DFT results

monoclinic InScAl2O6 (#14) | DFT-PBEsol | mean electron effective mass 0.37 m_e
Ruddlesden-Popper Sr2TiO4 | DFT (r2SCAN) (remark: doubtful) | mean electron effective mass 0.65 m_e